Simulation summary

AlCu2Zn (space group Fm-3m, No. 225), lattice fixed to that of Ir2ZnAl | r2SCAN | electronic DOS in a window of about ±0.2 eV centered on the Fermi energy: 0.174 states/eV per atom | avg. Fermi velocity vF: 14.39 10⁵ m/s | ħω_p (directional average): 8.379 eV | ⟨ρλ⟩ (orientational average): 9.970 10⁻¹⁶ Ω m²
Ir3Si (space group I4/mcm, No. 140) | PBEsol | bulk modulus K: 335 GPa
O (space group Cmcm, No. 63), under 6 GPa pressure | DD-r²SCANH | theoretical energy band gap: 1.76 eV
ordered Hf0.5Zr0.5GeO4 (space group I-4m2, No. 119), under biaxial strain of -0.8% in the (100) plane | PBEsol | atomic volume: 11.5 Å3/atom
AgCd2InS4 (space group I-42m) | PBEsol | minimum optical phonon frequency ω_min at the Γ point (imaginary modes negative): 43.19 cm-1
Cd3PbSe4 (space group R3m) | optB88-vdW | atomic volume: 31.8 Å3/atom
D019 Co3W, -3% uniaxial strain parallel to [0001] | r2SCAN (remark: without LO-TO splitting) | highest Γ-point phonon frequency: 326 cm-1
Ca2SrI6 (space group P-62m) | vdW-DF2 | ΔHf: -1.88 eV/atom
Ga2PoSe4 (space group I4/m, No. 87) | PBEsol | bulk modulus K: 22 GPa
ordered Na0.5Li0.5AlTe2 (space group I-4, No. 82) | HSE06 | theoretical direct band gap: 3.263 eV
CaHg2Zn2Te5 (space group R3m) | PBEsol | ΔHf: -0.44 eV/atom
Nb3Ta4Ti (space group P4/mmm, No. 123) | vdW-DF3-opt2 | atomic volume: 17.6 Å3/atom